First-principles data

compound & symmetry & case & functional & remark & result \\
\hline
Ru-Sn compound RuSn2 & I4/mcm, no. 140 & Zn_Sn defect, 1 out of 16 & OFR2 & - & electronic density of states near the Fermi level (within about 0.4 eV) 0.650 states/eV per atom \\
ordered InGaS2.5Se0.5 & C2, no. 5 & (100) slab, 4.6 Å slab & HSE06 & - & mean nearest-neighbour (NN) spacing 2.411 Å; slab thickness between the outermost nuclei 3.153 Å; closest atom–atom distance 2.310 Å \\
Tl2CdGeS4 & I-42m, no. 121 & (001) slab, 9.7 Å slab & r2SCAN & doubtful & E_vac − EF 5.56 eV \\
Hf-Au compound Hf2Au3 & P4/nmm, no. 129 & (101) slab, 10.2 Å slab & HSE06 & - & E_vac − EF 3.82 eV \\
Rb2NiAs2 (rubidium nickel arsenide) & Cmcm, no. 63 & neutral Ni_As defect, periodic cell with 30 atoms & r2SCAN & - & average nearest-neighbor outward relaxation at the defect site 0.014 Å; maximum displacement of a host atom from its unrelaxed position 0.106 Å \\
Ta5Fe & P4/mmm & (110) surface, 9.0 Å film & PBEsol & - & surface energy γ 2.68 J/m2 \\
Cr-Pd compound CrPd4 & I4/m, no. 87 & (001) slab, 7.7 Å slab & PBEsol & not the ground state & surface energy γ 1.93 J/m2 \\
MgZnHfO4 (magnesium zinc hafnium oxide) & Imma, no. 74 & neutral Zn_Hf defect, periodic cell with 28 atoms & HSE06 & - & calculated width of the largest electronic gap close to EF 3.547 eV; calculated electronic gap between occupied and empty levels 0.000 eV; net spin magnetization integrated over the cell 2 μ_B; highest spin moment of any atom 0.299 μ_B \\
LaGaSe2 (lanthanum gallium selenide) & Pmc21, no. 26 & (010) slab, 11.6 Å slab & HSE06 & - & calculated minimum vertical band gap 1.490 eV \\
gallium monosulfide (GaS) & R-3m, no. 166 & Sc_Ga defect, 1 out of 14 & rVV10 & - & substitutional energy -1.48 eV \\
W-Co-Rh compound W6CoRh5 & P1, no. 1 & - & r2SCAN & - & electronic density of states near the Fermi level (within about 0.4 eV) 0.746 states/eV per atom \\
GdNi4As2 (gadolinium nickel arsenide) & P42/mnm, no. 136 & - & SevenNet-l3i5 (machine-learned potential) & - & B0 145 GPa \\